First-principles data

1. diamond cubic Si in Fd3̄m, Zn–Cu complex (Zn_{Si}–Cuᵢ), spin magnetic moments of 2 and 1 μB in charge states +1 and 0, respectively: r²SCAN (remark: the spin is unsure; one charge would lose its carrier to a band; depends on the cell's size; this method missed its lab check) (+/0) CTL above the VBM -0.06 eV, (+/0) CTL below the CBM 0.83 eV
2. Bi₃SbTe₆ in R3̄m, substitutional I impurity at the Te site, ordered compound, not a random alloy, Wyckoff site 3a, 6 × Bi at d_avg = 3.26 Å: HSE06 + a hydrogenic model with r2SCAN's band mass (remark: spin-orbit coupling matters here, and is left out; this method missed its lab check) (+/0) CTL above the VBM 0.72 eV, (+/0) CTL below the CBM 0.00 eV